{"formula": "Cu(111) (clean surface)", "case": "surface Cu atom (bonded to 9 Cu, and to O of the adsorbate; 0.1 Å above the adsorbate-free surface's top heavy atom; one of 2 alike) beside intact adsorbed HCHO, coverage 1.14 per nm²", "xc": "PBEsol ΔSCF on r2SCAN+rVV10 geometries", "Fermi-referenced Cu 2p3/2 XPS binding energy calibrated to a single measured peak [eV]": 932.44, "Cu 2p3/2 binding energy shift relative to the substrate peak [eV]": -0.37}